{"formula": "KSc2Cu3P4", "sg": "P3m1", "xc": "r²SCAN+rVV10", "computed electronic band gap [eV]": 0.0}